We ran r2SCAN on an atomically thin sheet of PbO (lead(II) oxide) (+2.4% uniaxial strain in its plane, at right angles to a shortest lattice vector, other dimensions held) and found that its electron band mass is 0.44 m_0.
We ran PBE on Al2PAs (R3m) (-1% biaxial strain in the (0001) plane) and found that its electron band mass is 0.33 m_0.
When Cd3 Mg3 S5 Se1 (P3m1, No. 156) is calculated with PBE, the electron band mass is 0.20 m_0.
When Mg3 O8 Zn5 (Cm, No. 8) (-1.5% biaxial strain in the (100) plane) is calculated with LDA, the electron band mass is 0.22 m_0.